Simulation summary

## NbAl12 (Im-3)
PET-OMAD-S (machine-learned potential) results
longitudinal acoustic velocity (polycrystalline average): 6.611 km s⁻¹
shear sound speed (polycrystalline): 3.317 km s⁻¹
Θ_D (elastic): 431.7 K

## tiemannite (HgSe)
r2SCAN+D3(BJ)-ATM results
remark: doubtful
longitudinal acoustic velocity (polycrystalline average): 2.934 km s⁻¹
shear sound speed (polycrystalline): 1.235 km s⁻¹
Θ_D (elastic): 135.1 K
experiment: Debye temperature = 152 K (zinc blende, from elastic constants)